Calculated properties

formula, symmetry, theory, result
W2Br3Cl3, "Pmma, #51", r2SCAN+U+rVV10, atomic volume 27.6 Å3/atom
Rb2PoBr6, "P42/m, #84", r2SCAN+rVV10, enthalpy of formation -1.21 eV/atom